First-principles data

- PtSeTe in P-3m1, neutral Te_Se center, 24-atom cell, from the pure elements: PET-OMAD-S (machine-learned potential) (remark: doubtful: it includes the strain energy of another functional's geometry) formation energy -0.1 eV
- In3Al3P2Sb4 in P1, neutral V_P center (next to 3 Al and 1 In), 24-atom cell, from the pure elements: PBEsol formation energy 2.6 eV
- SrPtNiGa2 in P4/nmm, neutral Sr interstitial, 30-atom cell, from the pure elements: HSE06 (remark: doubtful: it includes the strain energy of another functional's geometry) formation energy 3.6 eV
- LaRuCoB2 in I-4m2, neutral V_La center, 25-atom cell, from the pure elements: PBEsol formation energy 4.2 eV
- Ca3La5 in P4/mmm, neutral V_Ca center (next to 12 Ca), 32-atom cell, La-rich: r2SCAN formation energy 1.3 eV
- lead(II) zirconate (PbZrO3) in Imma, neutral V_O center (site 1 of 2), 30-atom cell, from the pure elements: r2SCAN+rVV10 (remark: doubtful: the cells may differ in a second way, such as a distortion that only some of them made, so their differences needn't come from the stated change) formation energy 5.6 eV
- Li3SbNi2O6 in C2/m, neutral Li_i center, 36-atom cell, from the pure elements: r2SCAN+rVV10 (remark: doubtful: it includes the strain energy of another functional's geometry) formation energy 0.9 eV
- ordered Sn0.25Si0.25Ge0.5 in Amm2, neutral Ge_Sn center (next to 4 Ge), 32-atom cell, from the pure elements: LDA (remark: doubtful: it includes the strain energy of another functional's geometry) formation energy 0.1 eV
- MgY4Ga3 in P4/mmm, neutral Y_Ga center (site 1 of 3), 32-atom cell, from the pure elements: PBEsol formation energy 2.5 eV
- CdHg4Se3Te2 in Cm, neutral V_Hg center (site 1 of 4), 30-atom cell, from the pure elements: LDA (remark: doubtful: it includes the strain energy of another functional's geometry) formation energy 2.4 eV
- Lu5Tl3 in P63/mcm, neutral Tl_Lu center (8-fold site), 32-atom cell, Tl-rich: r2SCAN formation energy 0.7 eV
- plutonium(III) oxysulfide (Pu2O2S) in P-3m1, neutral V_O center, 30-atom cell, from the pure elements: SevenNet-l3i5 (machine-learned potential) formation energy 4.6 eV
- MnFe14Ga in Cmmm, neutral V_Fe center (site 6 of 6), 32-atom cell, from the pure elements: MACE-MPA-0 (machine-learned potential) formation energy 1.8 eV
- Y2ScGa2 in P4/mbm, neutral V_Ga center, 30-atom cell, from the pure elements: PET-OMAD-S (machine-learned potential) formation energy 2.0 eV
- Ca2AlGeAs in P-1, neutral As vacancy, 30-atom cell, from the pure elements: HSE06 (remark: doubtful: it includes the strain energy of another functional's geometry) formation energy 3.2 eV
- La4Rh3 in I-43d, neutral Rh-on-La antisite, 28-atom cell, La-rich: HSE06 (remark: doubtful: it includes the strain energy of another functional's geometry) formation energy 3.7 eV
- Ti3CoS6 in R-3, neutral V_Ti center (site 1 of 2), 30-atom cell, from the pure elements: r2SCAN (remark: doubtful: the cells may be in different spin or electronic states, so their differences needn't come from the stated change) formation energy 4.4 eV
- ScVP2O8 in C2/m, neutral Vac_O center (site 2 of 3), 36-atom cell, from the pure elements: PBEsol formation energy 4.4 eV
- Sr2CoAuN in P4/mmm, neutral Au_Sr center, 30-atom cell, from the pure elements: r2SCAN formation energy 2.5 eV
- Mg2SiTe4 in I-42m, neutral V_Mg center, 56-atom cell, from the pure elements: MACE-MPA-0 (machine-learned potential) formation energy 2.4 eV
- Ge9Si7 in Cm, neutral Ge vacancy (site 4 of 9), 48-atom cell, Si-rich: LDA (remark: doubtful: it includes the strain energy of another functional's geometry) formation energy 3.2 eV
- GaAlPSb in P-4m2, neutral Ga_i center, 32-atom cell, from the pure elements: PBEsol formation energy 1.6 eV
- HfTaW2Si2 in Fmm2, neutral V_Hf center, 36-atom cell, from the pure elements: LDA (remark: doubtful: it includes the strain energy of another functional's geometry) formation energy 3.2 eV
- RbMgIrCl6 in P312, neutral Mg interstitial, 27-atom cell, from the pure elements: r2SCAN+rVV10 formation energy -0.7 eV
- LaY4Al5 in P4/mmm, neutral Y vacancy (site 2 of 2), 40-atom cell, from the pure elements: HSE06 (remark: doubtful: it includes the strain energy of another functional's geometry) formation energy 2.1 eV
- TiTa2NbC3 in R3m, neutral V_C center (next to 3 Nb and 3 Ta), 28-atom cell, from the pure elements: PET-OMat-S (machine-learned potential) formation energy 1.5 eV
- Y2Sc2O in P4/mmm, neutral V_Sc center (14-fold site), 30-atom cell, from the pure elements: PBEsol formation energy 2.6 eV
- SrAg3Ga2 in P-1, neutral V_Ag center (next to 5 Ag and 4 Ga), 24-atom cell, from the pure elements: PBEsol formation energy 0.9 eV
- Ga3N2P in R3, neutral O_i center, 24-atom cell, from the pure elements: r2SCAN formation energy -0.6 eV
- LiTi3O6 in R3, neutral Ti_Li center, 40-atom cell, from the pure elements: MACE-MPA-0 (machine-learned potential) formation energy 0.0 eV
- Pt5S3Se6Te in P3m1, neutral Li_i center, 45-atom cell, from the pure elements: HSE06+D3(BJ) (remark: doubtful: it includes the strain energy of another functional's geometry) formation energy -1.5 eV
- Nb2GaN in P63/mmc, neutral Nb_Ga center, 32-atom cell, from the pure elements: SevenNet-l3i5 (machine-learned potential) formation energy 1.2 eV